Computed values

- MoO2⁻ + Br dissociation channel of electron attachment to an isolated MoO2Br molecule: r2SCAN-D4//ωB97X-D3(BJ) (remark: not checked against measurements) thermochemical threshold energy at 0 K 2.07 eV
- gas-phase dissociative ionization e⁻ + SbEt2 → SbEt + C2H5⁺ + 2 e⁻: PBE0-D3(BJ)//ωB97X-D3(BJ) (remark: not checked against measurements) thermochemical threshold energy at 0 K 10.24 eV
- the gas-phase dissociative ionization e⁻ + AlH2F → AlHF⁺ + H + 2 e⁻: PBE0-D3(BJ)//ωB97X-D3(BJ) (remark: not checked against measurements) thermochemical threshold energy at 0 K 11.24 eV
- RuO⁻ + Br dissociation channel of electron attachment to an isolated RuOBr molecule: CCSD(T)//ωB97X-D3(BJ) (remark: not checked against measurements; some of this molecule's thresholds have a large triples correction; a ground state's spin is unsure) thermochemical threshold energy at 0 K 1.64 eV
- gas-phase dissociative ionization e⁻ + GaCl2(NEt2) → GaCl(NEt2) + Cl⁺ + 2 e⁻: ωB97M-V//ωB97X-D3(BJ) (remark: not checked against measurements) thermochemical threshold energy at 0 K 17.34 eV
- gas-phase dissociative ionization e⁻ + Hf(MeCp)2 → Hf(MeCp) + MeCp⁺ + 2 e⁻: PBE0-D3(BJ)//ωB97X-D3(BJ) (remark: not checked against measurements; a ground state's spin is unsure) thermochemical threshold energy at 0 K 12.46 eV
- gas-phase dissociative electron attachment e⁻ + Sn(OtBu)3 → Sn(OtBu)2⁻ + OtBu: PBE0-D3(BJ)//ωB97X-D3(BJ) (remark: not checked against measurements) thermochemical threshold energy at 0 K 0.67 eV
- gas-phase dissociative electron attachment e⁻ + MoCl4(OMe) → MoCl4⁻ + OCH3: B2GP-PLYP-D3(BJ)//ωB97X-D3(BJ) (remark: not checked against measurements) thermochemical threshold energy at 0 K -0.18 eV
- gas-phase dissociative electron attachment e⁻ + MoO(NMe2) → Mo(NMe2) + O⁻: r2SCAN-D4//ωB97X-D3(BJ) (remark: not checked against measurements) thermochemical threshold energy at 0 K 5.29 eV
- gas-phase ion-pair formation e⁻ + InH2(OSiMe3) → InH(OSiMe3)⁺ + H⁻ + e⁻: PBE0-D3(BJ)//ωB97X-D3(BJ) (remark: not checked against measurements) thermochemical threshold energy at 0 K 8.94 eV
- gas-phase dissociative electron attachment e⁻ + SnMe3(OCH2CF3) → SnMe3 + OCH2CF3⁻: r2SCAN-D4//ωB97X-D3(BJ) (remark: not checked against measurements) thermochemical threshold energy at 0 K 1.16 eV
- gas-phase ion-pair formation e⁻ + ZrEtCl2 → ZrCl2⁻ + C2H5⁺ + e⁻: B2GP-PLYP-D3(BJ)//ωB97X-D3(BJ) (remark: not checked against measurements) thermochemical threshold energy at 0 K 9.60 eV
- RhFCl⁻ + Cl dissociation channel of electron attachment to an isolated RhFCl2 molecule: CCSD(T)//ωB97X-D3(BJ) (remark: not checked against measurements) thermochemical threshold energy at 0 K -0.98 eV
- dissociative ionization of gaseous ClCO into CCl + O⁺ + 2 e⁻ by electron impact: CCSD(T)//ωB97X-D3(BJ) (remark: not checked against measurements) thermochemical threshold energy at 0 K 20.64 eV
- gas-phase dissociative electron attachment e⁻ + AsH(OMe) → AsH + OCH3⁻: B2GP-PLYP-D3(BJ)//ωB97X-D3(BJ) (remark: not checked against measurements) thermochemical threshold energy at 0 K 1.31 eV
- dissociation of an isolated AgF2 molecule into AgF and F⁻ upon capture of a free electron: CCSD(T)//ωB97X-D3(BJ) (remark: not checked against measurements) thermochemical threshold energy at 0 K -1.43 eV
- formation of the ZrCl2⁺/NH2⁻ ion pair in electron collisions with free ZrCl2(NH2) molecules: CCSD(T)//ωB97X-D3(BJ) (remark: not checked against measurements) thermochemical threshold energy at 0 K 11.14 eV
- the gas-phase dissociative electron attachment e⁻ + GeCl3(NCO) → GeCl3 + NCO⁻: B2GP-PLYP-D3(BJ)//ωB97X-D3(BJ) (remark: not checked against measurements) thermochemical threshold energy at 0 K 0.44 eV
- the gas-phase dissociative ionization e⁻ + B(SiMe3)Cl2 → B(SiMe3)Cl⁺ + Cl + 2 e⁻: PBE0-D3(BJ)//ωB97X-D3(BJ) (remark: not checked against measurements) thermochemical threshold energy at 0 K 11.42 eV
- gas-phase DEA pathway of In(OAc)3 with In(OAc)2⁻ as the ionic fragment and OAc as the neutral fragment: B2GP-PLYP-D3(BJ)//ωB97X-D3(BJ) (remark: not checked against measurements) thermochemical threshold energy at 0 K 1.45 eV
- dissociative ionization of gaseous MnO3Cl into MnO2Cl + O⁺ + 2 e⁻ by electron impact: B2GP-PLYP-D3(BJ)//ωB97X-D3(BJ) (remark: not checked against measurements; the double hybrid and the other functionals disagree; a ground state's spin is unsure; spin-contaminated) thermochemical threshold energy at 0 K 20.19 eV
- dissociation of an isolated BF2Br molecule into BF2 and Br⁻ upon capture of a free electron: ωB97M-V//ωB97X-D3(BJ) (remark: not checked against measurements) thermochemical threshold energy at 0 K 1.18 eV
- e + MoOCl(OH) → OH + MoOCl+ + 2e (dissociative ionization, gas phase): B2GP-PLYP-D3(BJ)//ωB97X-D3(BJ) (remark: not checked against measurements) thermochemical threshold energy at 0 K 12.81 eV
- Te(CF3)⁻ + CF3⁺ ion-pair channel of gas-phase Te(CF3)2 under electron impact: PBE0-D3(BJ)//ωB97X-D3(BJ) (remark: not checked against measurements) thermochemical threshold energy at 0 K 8.61 eV
- the gas-phase dissociative ionization e⁻ + InCl3(OH2) → InCl2(OH2) + Cl⁺ + 2 e⁻: ωB97M-V//ωB97X-D3(BJ) (remark: not checked against measurements) thermochemical threshold energy at 0 K 16.85 eV
- CrCl2⁻ + O dissociation channel of electron attachment to an isolated CrOCl2 molecule: r2SCAN-D4//ωB97X-D3(BJ) (remark: not checked against measurements) thermochemical threshold energy at 0 K 2.70 eV
- the gas-phase dissociative ionization e⁻ + AlF(NH2) → AlF + NH2⁺ + 2 e⁻: PBE0-D3(BJ)//ωB97X-D3(BJ) (remark: not checked against measurements) thermochemical threshold energy at 0 K 13.49 eV
- the gas-phase dissociative electron attachment e⁻ + Al(O2CH)2 → Al(O2CH) + O2CH⁻: r2SCAN-D4//ωB97X-D3(BJ) (remark: not checked against measurements) thermochemical threshold energy at 0 K 0.73 eV
- the gas-phase dissociative electron attachment e⁻ + CHClI2 → CClI2⁻ + H: ωB97M-V//ωB97X-D3(BJ) (remark: not checked against measurements) thermochemical threshold energy at 0 K 1.63 eV
- gas-phase ion-pair formation e⁻ + MeOCH2CH2OMe → CH2OMe⁺ + CH2OMe⁻ (rearranged) + e⁻, parent molecule: 1,2-dimethoxyethane: r2SCAN-D4//ωB97X-D3(BJ) (remark: not checked against measurements) thermochemical threshold energy at 0 K 8.59 eV
- gas-phase ion-pair dissociation e⁻ + MoSCl4 → MoSCl3⁺ + Cl⁻ + e⁻: B2GP-PLYP-D3(BJ)//ωB97X-D3(BJ) (remark: not checked against measurements) thermochemical threshold energy at 0 K 6.81 eV
- gas-phase dissociative electron attachment e⁻ + GeMe3(NC4H8) → GeMe2(NC4H8)⁻ + CH3, ligand: pyrrolidino: B2GP-PLYP-D3(BJ)//ωB97X-D3(BJ) (remark: not checked against measurements) thermochemical threshold energy at 0 K 1.95 eV